Computed values

r²SCAN ΔSCF run on InGaZnO4 in the amorphous state, Zn atom (neighbours O at 1.92, 1.99, 2.05 and 2.06 Å; nearest metal Ga at 2.76 Å; 2.27 Å from the defect) at interstitial H (charge +1; as a hydroxyl; nearest metals Zn at 2.3 Å, Zn at 2.3 Å, Zn at 2.5 Å, In at 2.6 Å and Ga at 2.9 Å) (remark: not checked against measurements; a learned potential made the glass; without the cell's charged background, about 0.2 eV higher per unit of positive charge) finished: Zn 2p binding energy relative to the average for zinc in the defect-free film = 0.67 eV